formula & space group & system & method & remark & ¹⁴N principal hyperfine coupling constant (smallest in magnitude) [MHz] & intermediate-magnitude principal value of the ¹⁴N hyperfine tensor [MHz] & largest-magnitude principal component of the nitrogen-14 hyperfine interaction [MHz] & core contribution to A_iso(¹⁴N) [MHz] \\
\hline
β-N4Si3 & P63/m & Nb_Si center, charge 0, spin 1/2, about Cs symmetry, nucleus: N with 2 Si at 1.69 to 1.70 Å and 1 Nb at 1.95 Å, 1.95 Å from the atom with the most spin & HSE06 & - & -2.17 & -5.23 & -6.62 & 0.07 \\
wurtzite GaN & P63mc & Sn on Ga's site next to interstitial F, charge +1, spin 1/2, about C1 symmetry, nucleus: N with 3 Ga at 1.89 to 1.95 Å and 1 F at 2.16 Å, with the most spin & HSE06 & - & -6.83 & -7.00 & 110 & -40.0 \\
wurtzite AlN & P63mc & Hf on Al's site next to a vacancy of Al, charge 0, spin 1, about Cs symmetry, nucleus: N with 4 Al at 1.89 to 1.90 Å, 2.9 Å from the atom with the most spin, mean of 2 alike & HSE06 & - & 0.91 & 0.92 & 4.25 & -1.01 \\
bixbyite In2O3 & Ia-3 & N_i center, charge +2, spin 1/2, about C1 symmetry, nucleus: N with 2 O at 1.34 Å and 1 In at 2.29 Å, part of the defect and with the most spin & HSE06 & - & 0.93 & 2.60 & 120 & -39.0 \\
BN & F-43m & Mg on B's site next to a vacancy of N, charge +1, spin 1/2, about C3v symmetry, nucleus: N with 4 B at 1.48 to 1.61 Å, 1.48 Å from the atom with the most spin, mean of 3 alike & HSE06 & - & -1.02 & -1.21 & 3.04 & -0.95 \\
HfSiO4 & I41/amd & Al on Si's site next to N on O's site, charge +3, spin 1/2, about C1 symmetry, nucleus: N with 1 O at 1.16 Å, part of the defect and with the most spin & HSE06 & - & -19.5 & -23.9 & 105 & -42.9 \\
theta-Al2O3 & C2/m & (N_O + V_O) complex, charge 0, spin 1/2, on the O site with 3 Al at a mean 1.83 Å and the O site with 4 Al at a mean 1.93 Å, about Cs symmetry, nucleus: N with 4 Al at 1.83 to 1.92 Å, part of the defect, 4.12 Å from the atom with the most spin & HSE06 & this charge is never the stable one & 8.48 & 8.49 & 14.4 & -1.69 \\
bixbyite O3Y2 & - & (Ca_Y + N_O) complex, charge +2, spin 1, on the Y site with 6 O at a mean 2.28 Å, about C1 symmetry, nucleus: N with 1 O at 1.26 Å, 1 Ca at 2.45 Å and 2 Y at 2.67 to 2.70 Å, part of the defect and with the most spin & HSE06 & - & -17.2 & 37.8 & 38.1 & -35.1 \\
sinoite (N2OSi2) & - & Co_Si center, charge +1, spin 3, about C1 symmetry, nucleus: N with 2 Si at 1.72 to 1.73 Å and 1 Co at 1.80 Å, 1.8 Å from the atom with the most spin & HSE06 & - & 2.24 & 5.90 & 9.72 & -3.90 \\